When Zn2SnO4 (P4122) with W at 3.1×10²¹ cm⁻³ on 25% of Sn sites (periodic array of neutral dopants, at the undoped r2SCAN lattice, no spin-orbit coupling) is calculated with DFT-r2SCAN (remark: not checked against measurements; dopant states pin the Fermi level, so the carrier count is an estimate), the band-center energy of the second-lowest W d level in the majority-spin conduction band, referenced to the VBM is 3.52 eV, the lowest energy of the second-lowest majority-spin W d-like level lying in the conduction band, measured from the valence-band maximum is 3.25 eV, the maximum energy of the second-lowest majority-spin W d level within the conduction band above the VBM is 3.77 eV, the fractional occupancy of the second-lowest W d-derived level in the conduction band, majority spin is 0.0 % and the share on W of the second-lowest majority-spin W d level in the conduction band is 71 %.